* Rb2Ag2ZrSe2Te2 (C2), neutral Se interstitial, 36-atom cell: HSE06 calculated largest energy gap near the Fermi level 2.353 eV, calculated energy of the lowest unoccupied state relative to the highest occupied state 2.353 eV
* MgAu4CuAl2(10-10) slab (No. 166), 3.9 Å film: PBEsol work function φ 4.29 eV